Simulation summary

transition-state theory on rev-vdW-DF2//r²SCAN+rVV10 (no better than guessing on published processes) gives the initial uptake of bis(ethylcyclopentadienyl)ruthenium after the inhibitor aniline (100 Pa; a full layer wherever it stays) on native copper oxide, modeled as Cu2O(100) with 5.6 bridging OH groups per nm², versus SiOCH, modeled as methylated amorphous SiO2 with 2.8 Si-CH3 and 1.4 OH groups per nm² (precursor at 10 Pa) (remark: this method missed its lab check on sticking probabilities; first steps on ideal surfaces, not a film's selectivity; one patch of a glass that a learned potential made; the limits are for a further step that takes 1 s or no time; the slab may have a lower form; this approach missed its lab check on selectivity; uptake on SiOCH is rough; uptake on oxidised Cu is rough) a lower bound of log10 of the oxidized-Cu-to-SiOCH uptake-rate ratio at 150 °C of -19.0 and an upper estimate of the log10 relative uptake rate, surface-oxidized Cu versus SiOCH, at 150 °C of -16.0.